Cu (Fm-3m), (111) surface, 10.3 Å film by DFT-PBEsol -> E_vac − EF 4.93 eV; vs measured: work function 4.85 eV ((111) face)
Hf2Zr2CN3 (R3m) by DFT-PBE -> formation enthalpy -1.59 eV atom⁻¹